First-principles data

Q: What does PBEsol+U give for the (001) surface of rutile MnF2 (space group P42/mnm) (8.3 Å film) (remark: not the ground state)?
A: The highest spin moment of any atom is 4.770 Bohr magnetons.